Within ωB97M-V/SMD//B3LYP-D4, the first transition state in the aqueous cleavage of the Si-O bond of Si(OH)2-O in the ring Si(OH)2O(Si(OH)2O) (a cluster model of strained SiO2) by OH⁻ (3 further explicit waters, etchant at 1 mol/L, associative path; at this point: Si-O forms and 2 H transfers) is found to have a Si-O WBO (bond to leaving group) of 0.52, a partial charge on the central Si from IAO population analysis of 1.85 e, a charge of the departing O atom in the intrinsic atomic orbital basis of -1.08 e and a Wiberg bond index (WBI) for the incipient Si–O bond of 0.37.

the first intermediate in the aqueous cleavage of the Si-O bond of Si(OH)2F-OSiH3 (a cluster model of SiO2) by NH2OH (by its O) (3 further explicit waters, etchant at 1 mol/L, associative path; at this point: adduct) was studied in ωB97M-V/SMD//B3LYP-D4, where its Si-O WBO (bond to leaving group) equals 0.65, its partial charge on the central Si from IAO population analysis equals 1.90 e and its charge of the departing O atom in the intrinsic atomic orbital basis equals -1.03 e.

the second intermediate in the aqueous cleavage of the Si-O bond of Si(OH)2F-OSi(OH)3 (a cluster model of SiO2) by HF with H3O⁺ (3 further explicit waters, etchant at 1 mol/L, its parts already together, associative path; at this point: adduct) was studied in ωB97M-V/SMD//B3LYP-D4, where its Si-O WBO (bond to leaving group) equals 0.39, its partial charge on the central Si from IAO population analysis equals 1.99 e and its charge of the departing O atom in the intrinsic atomic orbital basis equals -0.87 e.

Within ωB97M-V/SMD//B3LYP-D4, the first intermediate in the aqueous cleavage of the Si-O bond of Si(OH)3-OH by H2O2 (keeping its O-O bond) (3 further explicit waters, etchant at 1 mol/L, associative path; at this point: adduct) is found to have a Si-O WBO (bond to leaving group) of 0.70, a partial charge on the central Si from IAO population analysis of 1.88 e and a charge of the departing O atom in the intrinsic atomic orbital basis of -0.92 e.